First-principles data

Within ωB97X-D3(BJ), the protolytic elimination of HCl from WCl$_6$ + CH$_3$OH to form W(CH$_3$O)Cl$_5$ in the gas phase is found to have an interatomic distance R(W-O) of the newly created bond in the first product of 1.81 Å, a Mayer bond index for the W-O bond formed in the first product of 1.31, a Hirshfeld stockholder charge on the first product's tungsten atom of 0.62 e, a d(H–Cl) of the new bond in the second product of 1.28 Å and a Mayer bond order of the new H-Cl bond in the second product of 0.99.
the gas-phase reaction WCl5 + Si(OH)(CH3)(OSiH3)2 → W(OSi(CH3)(OSiH3)2)Cl4 + HCl (second reactant: a molecular model of a silanol beside a methyl; surface modeled: a low-k organosilicate) was studied in ωB97X-D3(BJ), where its interatomic distance R(W-O) of the newly created bond in the first product equals 1.79 Å, its Mayer bond index for the W-O bond formed in the first product equals 1.31, its Hirshfeld stockholder charge on the first product's tungsten atom equals 0.61 e, its d(H–Cl) of the new bond in the second product equals 1.28 Å and its Mayer bond order of the new H-Cl bond in the second product equals 0.99.
gaseous WOBr3⁻ (triplet, anion of: tribromooxotungsten) was studied in ωB97X-D3(BJ), where its W–O distance equals 1.697 Å, its centre-to-ligand W–Br distance equals 2.495 Å, its minimum bond angle θ(Br–W–Br) equals 104 degrees, its maximum Br-W-Br angle equals 105 degrees and its angle between the W–Br and W–O bonds equals 114 degrees.
Within PBE0-D3(BJ), gaseous W(O)HCl3 is found to have a distance from the central W to the ligand O atom of 1.667 Å, a distance from the central W to the ligand H atom of 1.689 Å, a shortest W-Cl bond length (center to ligand) of 2.264 Å, a maximum centre–ligand W–Cl bond distance of 2.279 Å, an IAO atomic charge at the W center of 1.45 e and a net Bader charge on the W center of 2.52 e.
Within B3LYP-D4/C-PCM, the second transition state in the aqueous cleavage of the W-O bond of WO2(OH)-OWO2OH (a cluster model of WO3) by HO2⁻ (keeping its O-O bond) (3 further explicit waters, etchant at 1 mol/L, a path on which the metal first binds the new group; at this point: H transfer) is found to have a length of the W–O bond to the leaving group of 1.967 Å and an imaginary-mode frequency ν$_i$ (magnitude) of 539 cm^-1.
Within ωB97X-D3(BJ), the transition state of the gas-phase oxygen transfer WO2Cl2 + CO → WOCl2 + CO2 (triplet path) is found to have a length of the W-O bond being cleaved of 1.96 Å, a Mayer bond order (MBO) of the W–O bond being broken of 0.91, a bond-forming C···O distance of 1.86 Å and a MBO of the forming C–O bond of 0.34.
gaseous WOF4(NMe3) was studied in PBE0-D3(BJ), where its distance from the central W to the ligand O atom equals 1.677 Å, its distance from the central W to the ligand F atom equals 1.859 Å, its distance from the central W to the ligand N atom equals 2.500 Å, its IAO atomic charge at the W center equals 2.24 e and its net Bader charge on the W center equals 3.29 e.
Within ωB97X-D3(BJ), the gas-phase reaction WF6 + Si(OCH3)(OSiH3)3 → W(OSi(OSiH3)3)F5 + CH3F (second reactant: a molecular model of a methoxy group; surface modeled: silica) is found to have an interatomic distance R(W-O) of the newly created bond in the first product of 1.82 Å, a Mayer bond index for the W-O bond formed in the first product of 1.27, a Hirshfeld stockholder charge on the first product's tungsten atom of 0.97 e, a d(C–F) of the new bond in the second product of 1.39 Å, a Mayer bond order of the new C-F bond in the second product of 0.86 and a C Hirshfeld charge (product 2) of -0.01 e.
the first transition state in the aqueous cleavage of the W-O bond of WO2(OH)-OWO2OH (a cluster model of WO3) by HF (3 further explicit waters, etchant at 1 mol/L, a path on which the metal first binds the new group; at this point: W-F forms) was studied in B3LYP-D4/C-PCM, where its length of the W–O bond to the leaving group equals 1.849 Å, its imaginary-mode frequency ν$_i$ (magnitude) equals 50 cm^-1, its d(W–F) of the forming bond equals 3.010 Å and its ∠(forming bond, bond to LG) equals 77 degrees.
gaseous W(OH)3⁻ (triplet, anion of: trihydroxotungsten) was studied in ωB97X-D3(BJ), where its centre-to-ligand W–O distance equals 1.942 Å and its θ(O–W–O) equals 120 degrees.
the transition state in the aqueous cleavage of the W-O bond of WO2(OH)-OWO2OH (a cluster model of WO3) by OH⁻ (2 further explicit waters, etchant at 1 mol/L, hydrolysis; at this point: W-O breaks) was studied in B3LYP-D4/C-PCM, where its length of the W–O bond to the leaving group equals 2.901 Å and its imaginary-mode frequency ν$_i$ (magnitude) equals 52 cm^-1.
Within ωB97X-D3(BJ), gaseous WOCl4(PMe3)⁺ (doublet, in loosely held pieces, cation of: tetrachlorooxo(trimethylphosphine)tungsten) is found to have a W–O distance of 1.659 Å, a minimum interatomic separation between W and Cl of 2.241 Å and a W–P distance of 4.170 Å.